At the DFT-PBEsol level, F substituting for N (site 4 of 4) in TaNb5N6 (Pmm2) (1 in 12) (remark: doubtful) shows an energy of substitution of 2.3 eV.